Simulation summary

* amorphous SiO₂ with 4.1 OH per nm², carrying the product of O-H* + MoOF₄ → O-MoOF₃* + HF, H2 adsorbed, 1.45 nm² cell, gas at 10 Pa: transition-state theory on optB88-vdW//r2SCAN+rVV10 (remark: not checked against measurements; one patch of a glass that a learned potential made; the slab has a lower form) log10 of the equilibrium fractional coverage by the intact molecule at 250 °C, ignoring reactions -6.4